- Fe–Ni–P metallic glass (50 at.% Fe, 25 at.% Ni and 25 at.% P): DFT (r2SCAN) (remark: a learned potential made the glass) density 7.24 g/cm3
- a-Ge0.21Sb0.15S0.64: a learned potential density 3.049 g/cm3, number density n 33.978 atoms/nm³, average coordination number 2.592
- a-Hf0.82Si0.13Y0.05O1.98: r²SCAN+rVV10 (remark: a learned potential made the glass) density 8.31 g/cm3
- amorphous hafnium yttrium oxynitride (Y/(Hf+Y) = 0.47, N/(N+O) = 0.22): r²SCAN+rVV10 (remark: a learned potential made the glass) density 7.55 g/cm3